low-density non-crystalline InGaZnO4 (mass density 4.75 g/cm³), In atom (neighbours O at 2.09, 2.16, 2.18, 2.35 and 2.39 Å; nearest metal In at 3.15 Å; 2.32 Å from the defect) at an O vacancy (charge +1; the missing O was bonded to 3 In and 1 Ga; nearest metals In at 2.3 Å, Ga at 2.3 Å, In at 2.4 Å, In at 2.5 Å and In at 3.6 Å)
functional: HSE06 on r2SCAN geometries
remark: a learned potential made the glass; this form is never the stable one in HSE06
s-channel spin population in the atom's projector augmented-wave sphere: 0.039 electrons
p spin population ρ_p inside the atom's PAW sphere: 0.036 electrons
d-orbital spin population in the atom's PAW sphere: 0.010 electrons